r2SCAN-L gives the (100) surface plane of Na2PtSe2 [Cmc2_1] (3.7 Å thick layer) (remark: doubtful: it includes the strain energy of another functional's geometry) a surface energy of 0.6 J/m2.
HSE06 gives the (110) surface plane of TiTa2Nb2 [C2/m] (13.0 Å thick layer) a calculated band gap of 0.0 eV.
TM gives the (11-20) surface plane of CaLaPd4Ga2 [P-6m2] (10.9 Å thick layer) a work function of 3.6 eV.
PBEsol+DMFT predicts that Fe8S4Te3Se [I4mm] has a largest lasting moment of a d shell in the paramagnet of 0.382 μB and a largest instantaneous moment of a d shell of 1.840 μB.